Simulation summary

OFR2 run on PbSiC2 (R3m) (remark: doubtful: it includes the strain energy of another functional's geometry) finished: formation enthalpy = 0.88 eV atom⁻¹
MACE-MPA-0 (machine-learned potential) run on hexagonal Hf₂OsAl₃ (P6₃/mmc) finished: formation enthalpy = -0.57 eV atom⁻¹
HSE run on Ti4Pd2Si3Ge (Amm2) finished: formation enthalpy = -0.83 eV atom⁻¹
MACE-MPA-0 (machine-learned potential) run on monoclinic PbSn₄O₉ (C2) finished: formation enthalpy = -1.61 eV atom⁻¹
GGA-PBEsol run on rhombohedral CdPbSSe (R3m) finished: formation enthalpy = -0.51 eV atom⁻¹
AM05 run on NbMoIr2Co4 (Amm2) (remark: doubtful: it includes the strain energy of another functional's geometry) finished: formation enthalpy = -0.25 eV atom⁻¹
WC run on RbRhS2 (R-3m) (remark: doubtful: it includes the strain energy of another functional's geometry) finished: formation enthalpy = -0.80 eV atom⁻¹
GGA-PBEsol run on hexagonal BaCo₄O₇ (P6₃/m) (remark: not the ground state; doubtful) finished: formation enthalpy = -1.37 eV atom⁻¹
PET-OMat-S (machine-learned potential) run on monoclinic Ba₄PtPd (C2/m) finished: formation enthalpy = -0.52 eV atom⁻¹
SevenNet-l3i5 (machine-learned potential) run on trigonal BaSrIr₂O₆ (P3m1) finished: formation enthalpy = -1.57 eV atom⁻¹
rev-vdW-DF2 run on trigonal WHfS₂Se₂ (P3m1) finished: formation enthalpy = -0.97 eV atom⁻¹
SevenNet-0 (machine-learned potential) run on hexagonal Zr₂BiN (P6₃/mmc) (remark: doubtful: it relaxed to a cell whose proportions differ from the given one's by over 8%) finished: formation enthalpy = -1.05 eV atom⁻¹
GGA-PBEsol run on monoclinic C₁₀H₈I₂N₂Pt (C2/c) (remark: doubtful: it includes the strain energy of another functional's geometry) finished: formation enthalpy = -0.09 eV atom⁻¹
LDA run on orthorhombic Y₃In₂N₅ (Immm) (remark: doubtful: it includes the strain energy of another functional's geometry) finished: formation enthalpy = -1.44 eV atom⁻¹
LDA run on Na2HgSnSe4 (I-42m) finished: formation enthalpy = -0.61 eV atom⁻¹
r²SCAN run on trigonal Mn₂FeNi₉ (P-3m1) finished: formation enthalpy = -0.19 eV atom⁻¹